First-principles data

r2SCAN+rVV10 gives SrMg2O3 in Immm a crystal density of 4.21 g/cm^3, an energy relative to the most stable decomposition products of 72 meV/atom and a cohesive energy Ec of 5.31 eV atom⁻¹. r2SCAN meta-GGA predicts that TiGe3 in I4/mmm has a crystal density of 6.52 g/cm^3, an energy relative to the most stable decomposition products of 368 meV/atom, a cohesive energy Ec of 4.04 eV atom⁻¹ and a total density of states (TDOS) at EF of 0.59 per eV per atom. r2SCAN meta-GGA gives CoSnSi2 in P-1 a crystal density of 5.74 g/cm^3, an energy relative to the most stable decomposition products of 72 meV/atom, a cohesive energy Ec of 4.56 eV atom⁻¹ and a total density of states (TDOS) at EF of 0.31 per eV per atom. r2SCAN meta-GGA gives Ca2FeNbO6 in P21/c a crystal density of 4.62 g/cm^3, an energy relative to the most stable decomposition products of -11 meV/atom and a cohesive energy Ec of 6.10 eV atom⁻¹.